Computed values

DD-PBE0 on HSE06 geometries run on wurtzite GaN, vacancy-Li pair (V_N–Li_Ga), charge 0, spin 1/2, about Cs symmetry, nucleus: Ga with 3 N at 1.90 to 1.91 Å, with the most spin, mean of 2 alike (remark: this charge is never the stable one) finished: nuclear quadrupole coupling constant (NQCC) of gallium-69 = 73.3 MHz, net spin within the atom's Voronoi cell = 0.198 electrons